First-principles data

HSE06 gives Hf-site Sn next to a native O interstitial (Sn(Hf)–Oᵢ) in monoclinic HfO₂ [P2₁/c] a metastable acceptor ionization energy (0/-) of 2.85 eV, a metastable (0/-) acceptor level below the conduction band of 2.83 eV, a metastable (-/2-) double acceptor level above the valence band of 2.03 eV, a metastable (-/2-) double acceptor level below the conduction band of 3.66 eV, a metastable (2-/3-) triple acceptor level above the valence band of 4.99 eV and a metastable (2-/3-) triple acceptor level below the conduction band of 0.70 eV.